Simulation summary

Calculations on a threefold-coordinated C atom with one dangling bond and three Si neighbours, near the interface between SiO₂ and the polar (0001) and (000-1) faces of 4H-SiC (model no. 3) (0.9 Å into the 4H-SiC from its (000-1) carbon-face interface with SiO₂ (interface 2)) with TASK (remark: one site in one model; the same calculation in HSE06 failed its lab check) yield a transition level above valence band of 4H-SiC (0/-1) of 1.28 eV.